compound	space group	case	functional	remark	result	measured
rhombohedral Ca4N2ClI	R-3m	+2.4% (11-20) biaxial strain	DFT (r2SCAN)	-	lowest optical phonon frequency at Γ (imaginary shown as negative) 56.73 cm-1	-
trigonal Sc2InAl3N6	P3m1	-	DFT (r2SCAN)	-	hole effective mass (harmonic mean over directions) 0.660 m_0	-
tetragonal Ag5AuCu2	I4/mmm	-	DFT (r2SCAN)	doubtful	basal-plane resistivity due to electron-phonon scattering at 300 K 3.127 μΩ-cm; electron-phonon coupling parameter 0.189	-
fluorite-type CoSi2	Fm-3m	-	DFT (PBEsol)	-	DOS within ~0.2 eV of EF 0.343 states/eV per atom; mean carrier speed at the Fermi energy 7.513 10⁵ m/s; isotropically averaged Drude plasma energy 6.467 eV; product of resistivity and electron mean free path, averaged over directions 9.219 10⁻¹⁶ Ω m²	plasma energy = 5.8 eV (optical)
tetragonal PtCd3	P4/mmm	-	DFT (PBEsol)	-	bulk modulus B 92 GPa	-
orthorhombic BaAg2Sb4	Fddd	-	hybrid DFT (HSE06)	doubtful: it relaxed to a cell whose proportions differ from the given one's by over 8%	DOS within ~0.4 eV of EF 0.074 states/eV per atom	-
rhombohedral Al3B2As5	R3m	+2.4% (10-10) biaxial strain	DFT (PBEsol)	-	elastic strain energy 12.78 meV atom⁻¹; average in-plane stress (σxx + σyy)/2 (tensile > 0) 4.338 GPa	-
rhombohedral CaAgTeCl	R-3m	-	rVV10	-	elastic stiffness constant C13 35.12 GPa; elastic stiffness constant C33 59.52 GPa; elastic stiffness constant C44 16.88 GPa; Poisson's ratio (Voigt–Reuss–Hill average) 0.351	-